First-principles data

Formula & Symmetry & System & Method & Remark & Result \\
\hline
orthorhombic WAlS₄ & Cmmm & [100], [001] shear strain component = +5.4% & optPBE-vdW & - & near-Fermi-level density of states (DOS, window half-width ≈ 0.2 eV) 0.624 states/eV per atom; energy relative to the unstrained structure 10.75 meV/atom; shear stress τ 3.251 GPa \\
hexagonal diindium monoxide & P6₃mc & at the lattice parameters of Sc₂O & r²SCAN+rVV10 & - & near-Fermi-level density of states (DOS, window half-width ≈ 0.2 eV) 0.291 states/eV per atom \\
K2Li2ThO4 & C2/m & - & GGA-PBEsol & - & compression modulus 49 GPa \\
orthorhombic Bi₄Se₃O₄ & Amm2 & - & SevenNet-l3i5 (machine-learned potential) & - & lowest q = 0 optical phonon frequency ν_opt (minus sign if imaginary) 31.61 1/cm \\
CaLa2TiO6 & R-3 & - & MACE-MPA-0 (machine-learned potential) & - & cell volume per atom 14 Å³/atom \\
tetragonal Hg₅S₂Se₂Te & I4̄m2 & - & Stillinger-Weber (force field) & - & cell volume per atom 28 Å³/atom \\
RhCo2Al4 & R-3m & - & r²SCAN & - & cell volume per atom 13 Å³/atom \\
tetragonal SrBe₂P₂ & I4/mmm & - & MACE-MPA-0 (machine-learned potential) & - & elastic constant C44 12.76 GPa; Poisson's ratio (Hill) 0.323; longitudinal sound velocity vl (polycrystalline) 5.554 km s⁻¹; isotropic aggregate VS 2.841 km s⁻¹; Debye temperature from elastic constants 368.4 K \\
Zr3AuZn2 & P4/mmm & - & r²SCAN & - & cell volume per atom 19 Å³/atom \\
SnSi5C6 & Pmm2 & - & r²SCAN & without LO-TO splitting & top zone-centre optical mode 898 1/cm \\
ScMoN3 & Ama2 & - & r²SCAN & - & cell volume per atom 13 Å³/atom \\
triclinic Nb₂TiSnS₈ & P1̄ & ε_[001] = -1.5%, uniaxial & rVV10 & - & near-Fermi-level density of states (DOS, window half-width ≈ 0.4 eV) 0.434 states/eV per atom; energy relative to the unstrained structure 1.727 meV/atom; uniaxial stress (+ tensile, − compressive) -1.690 GPa \\
orthorhombic V₃Ir₅ & Amm2 & - & GGA-PBEsol & - & cell volume per atom 14 Å³/atom \\
monoclinic Hg₂Cu₃ & C2/m & - & GGA-PBEsol & - & lowest q = 0 optical phonon frequency ν_opt (minus sign if imaginary) 52.49 1/cm \\
tetragonal Pb₂Fe₂OS₂F₂ & I4/mmm & at the lattice parameters of Ba₂Fe₂OS₂F₂ & optB88-vdW & - & magnetic moment 0.9 μB/atom \\
ZrV4Mo & F-43m & - & PET-MAD-S 1.6 (machine-learned potential) & - & G_VRH 58.07 GPa; polycrystalline Young's modulus (Hill) 154.8 GPa; elastic constant C11 241.0 GPa; elastic constant C12 111.0 GPa; elastic constant C44 53.86 GPa; Poisson's ratio (Hill) 0.333 \\
tetragonal Zn₄Bi₂IBr & I4̄ & - & r²SCAN & - & formation energy per atom -0.2 eV/atom \\
CdZn3S2Se2 & Pm & - & HSE & - & cell volume per atom 23 Å³/atom \\
monoclinic TiTa₂W₃ & P2/m & - & GGA-PBEsol & - & compression modulus 244 GPa \\
monoclinic HfMnAu₄ & C2/m & [010], [100] shear strain component = +1.5% & HSE & - & computed energy band gap 0.0 eV \\
orthorhombic Zn₃S₂Se & Cmc2₁ & - & r²SCAN & - & ρ 4.560 g/cm3; avg. NN distance rNN 2.355 Å; cell parameter a 11.61 Å; unit-cell parameter b 6.700 Å; length of lattice vector c 6.351 Å; ⟨d⟩ from the Zn site to its 4 NNs 2.375 Å \\
trigonal Ti₃VC₂P₂ & P3m1 & - & r²SCAN & - & computed energy band gap 0.0 eV \\
CuAu-type NbIr & - & biaxially strained by +1.6% in the (110) plane, cell otherwise fixed & vdW-DF-cx & - & near-Fermi-level density of states (DOS, window half-width ≈ 0.2 eV) 0.863 states/eV per atom; average electron speed at the Fermi level 5.948 10⁵ m/s; energy relative to the unstrained structure 14.70 meV/atom; direction-averaged in-plane stress σip (positive for tension) 9.131 GPa \\
rhombohedral Ba₃GeS₄O & R3m & - & MACE-MPA-0 (machine-learned potential) & - & compression modulus 43 GPa \\
tetragonal ordered Ta₁.₂₅Nb₀.₇₅Pt & I4mm & - & optB88-vdW & - & computed energy band gap 0.0 eV \\
Y3Sc2GaN6 & Cmmm & - & SG4 & doubtful: the gap is so narrow that the bands may be inverted & electron effective mass m* 0.20 m_0 \\
triclinic ordered Mo₀.₇₅W₀.₂₅S₃ & P1 & - & r²SCAN & - & electron effective mass m* 0.83 m_0 \\
hexagonal W₂GeC & P6₃/mmc & at the lattice parameters of Nb₂GeC & GGA-PBEsol & - & near-Fermi-level density of states (DOS, window half-width ≈ 0.2 eV) 0.543 states/eV per atom \\
trigonal Mg₂HgZn₃O₆ & P3m1 & - & LDA & - & cell volume per atom 12 Å³/atom \\
YAgGe2S4 & P2/m & - & PET-OMat-S (machine-learned potential) & - & compression modulus 67 GPa \\
tetragonal ZnMnSn & P4/nmm & - & PET-OMat-S (machine-learned potential) & not the ground state & G_VRH 38.51 GPa; polycrystalline Young's modulus (Hill) 96.19 GPa; elastic constant C11 102.3 GPa; elastic constant C12 39.07 GPa; elastic constant C13 36.18 GPa; elastic constant C33 155.4 GPa \\
monoclinic Ca₄TeSI₂ & P2/m & - & PET-OMat-S (machine-learned potential) & - & formation energy per atom -1.5 eV/atom \\